Calculated properties

[PBEsol] tetragonal Cd2OSe (space group I-42d, no. 122): lowest ω_opt(Γ) (< 0 if imaginary) = 44.57 1/cm
[PBEsol] tetragonal strontium molybdenum fluoride SrMoF6 (space group I4/m, no. 87), uniaxial [110] strain of -1% (remark: without LO-TO splitting): highest phonon wavenumber at q = 0 (without LO–TO splitting) = 636 1/cm
[PBEsol] monoclinic barium copper bismuth selenide BaCuBiSe3 (space group P21/m, no. 11) (remark: without LO-TO splitting): highest phonon wavenumber at q = 0 (without LO–TO splitting) = 183 1/cm
[r2SCAN] hexagonal scandium oxide Sc2O3 (space group P63/mmc, no. 194): lowest ω_opt(Γ) (< 0 if imaginary) = 103.4 1/cm